## I migration from CuI* onto adsorbed Al(N(CH₃)₂)3, leaving Al(N(CH₃)₂)3I* and Cu*, at the Al/Cu-terminated η2-CuAl(001) surface with axes b < c < a
RPBE//rev-vdW-DF2 results
remark: this method puts whole depositions too far uphill
ΔE of reaction with adsorbates at infinite separation: 0.76 eV

## the reaction SiH3Cl* → SiH2Cl* + H* on Si-terminated PtSi(011) (axes b < a < c) precovered with 17.7 Pt per nm², 1.58 nm² cell
r2SCAN+rVV10//rev-vdW-DF2 results
remark: not checked against measurements; an adsorbed state may be short-lived; it may split as it lands
ΔE of reaction with adsorbates at infinite separation: -1.37 eV

## SiH₄* + I* → SiH₃* + HI* on Si-terminated Mo₅Si₃(110)
RPBE//rev-vdW-DF2 results
remark: not checked against measurements
ΔE of reaction with adsorbates at infinite separation: 1.26 eV

## SiHC(CH₃)(NCH₃)₂(a) → SiC(CH₃)(NCH₃)₂(a) + H(a) on the Co(0001) facet
r2SCAN+rVV10//rev-vdW-DF2 results
remark: not checked against measurements; its magnetic state may differ from rev-vdW-DF2's
ΔE of reaction with adsorbates at infinite separation: -0.92 eV